Computed values

Formula	System	Method	Remark	log10 of the reactive sticking probability at 300 °C, assuming no blocking by the layer
reaction Rh(MeCp)(chd)* → Rh(MeCp)* + chd* on Rh(111) precovered with 1.3 (MeCp) per nm²	1.57 nm² cell, chd: 1,3-cyclohexadiene	harmonic transition-state theory on RPBE//rev-vdW-DF2	the barrier may be too high, as the path starts above the reactants' lowest state; the saddle is mainly another motion than the bond's breaking; may be too fast, as any rise to the separated fragments isn't counted	-26.3
elementary step HCOOH* → COOH* + H* on Ru(0001) precovered with 1.3 cyclopentadienyl groups per nm²	A = 1.59 nm²	harmonic transition-state theory on optB88-vdW//rev-vdW-DF2	the same calculation in rev-vdW-DF2 missed its lab check on clean surfaces' barriers; any barrier to entering the layer is left out	-0.1
reaction MoHCp(CO)3* → MoHCp(CO)2* + CO* on Mo(110) precovered with 9.1 CO per nm²	A = 1.75 nm²	harmonic transition-state theory on rev-vdW-DF2	this method missed its lab check on clean surfaces' barriers; the saddle has no imaginary mode on a rigid slab; any barrier to entering the layer is left out; may be too fast, as any rise to the separated fragments isn't counted	0.0
the reaction Ir(cod)(Cp)* → Ir(cod)* + (Cp)* on Ir(111) precovered with 5.6 NH per nm²	1.61 nm² cell, cod: 1,5-cyclooctadiene	harmonic transition-state theory on RPBE//rev-vdW-DF2	the layer has a lower arrangement that the search missed; the search may have missed a lower arrangement of the layer; the saddle is mainly another motion than the bond's breaking; may be too fast, as any rise to the separated fragments isn't counted	-29.4